First-principles data

Q: What does HSE06 ΔSCF on r²SCAN+rVV10 geometries give for a C atom (bonded to H, 2 C and Ru; one of 5 alike) of intact adsorbed (2,4-dimethylpentadienyl)(ethylcyclopentadienyl)ruthenium on OH-terminated m-HfO$_2$(-111) (terminal OH: 2.3 nm⁻², bridging OH: 2.3 nm⁻²) (coverage 0.76 per nm²) (remark: its lab check passed, but had no case like this)?
A: The C 1s BE (vs. E$_{vac}$ of the adsorbate-free surface, one-point calibration to experiment) is 289.97 eV.

Q: What does PBEsol ΔSCF on r²SCAN+rVV10 geometries give for a C atom (bonded to 3 H and C) of intact adsorbed RuCpEt(CO)2 on clean Mo(110) (coverage 0.89 per nm²) (remark: its lab check passed, but had no case like this)?
A: The binding energy of the C 1s photoemission line (zero at the Fermi level, calibrated using one measured line) is 284.59 eV.

Q: What does r²SCAN ΔSCF on r²SCAN+rVV10 geometries give for a C atom (bonded to O and W, and to Si of the surface) of intact adsorbed W(CO)6 on unpassivated silicon (100) in the p(2×2) tilted-dimer structure (coverage 0.85 per nm²) (remark: its lab check passed, but had no case like this; at best metastable, as a reacted form is lower; less sure, as electrons probably drifted into a level that the hole pulls down)?
A: The C 1s BE (vs. E$_{vac}$ of the adsorbate-free surface, one-point calibration to experiment) is 290.48 eV.

Task: estimate the r²SCAN ΔSCF on r²SCAN+rVV10 geometries result for a C atom (in a molecule with no bond to the surface; bonded to 3 H and Si; one of 2 alike) of intact adsorbed SiMe2(NMe2)2 on amorphous SiO$_2$ with 4.1 OH groups/nm² (coverage 0.69 per nm²) (remark: its lab check passed, but had no case like this; one small patch, and a learned potential made the glass; the surface is metastable, as it has a lower form).
Answer: C 1s BE (vs. E$_{vac}$ of the adsorbate-free surface, one-point calibration to experiment) 290.31 eV